Calculated properties

Calculations on YCo2Ge2 (space group No. 139) with r2SCAN yield a calculated bandgap energy of 0.00 eV.
With r2SCAN, we obtain for Ag2InBSe4 (space group No. 82) a calculated bandgap energy of 0.93 eV.
Calculations on KV3O7 (space group No. 59) with HSE06 yield a calculated bandgap energy of 1.56 eV.
With r2SCAN, we obtain for pyrochlore Cd2Nb2O7 a calculated bandgap energy of 2.56 eV.
Calculations on Cu2BeGeS4 (space group I-42m) with HSE06 yield a calculated bandgap energy of 1.53 eV.
Calculations on MgScAlO4 (space group No. 10) with r2SCAN yield a calculated bandgap energy of 4.77 eV.
With r2SCAN, we obtain for MnGaB (space group No. 65) a calculated bandgap energy of 0.00 eV.
Calculations on Sr16Sc15SbO40 (space group No. 8) with HSE06 yield a calculated bandgap energy of 3.70 eV.